Within r²SCAN, Sr4Mg3Zn2 (C2/m) is found to have an elastic constant (C44) of 16.2 GPa, an elastic constant (C55) of 10.1 GPa, an elastic constant (C66) of 20.8 GPa, an elastic constant (C15) of -1.4 GPa, an elastic constant (C25) of -1.5 GPa and an elastic constant (C35) of 4.0 GPa. Within r²SCAN, Sr2MgAg3Ga4 (P-4m2) is found to have a states at the Fermi level of 0.51 per eV per atom.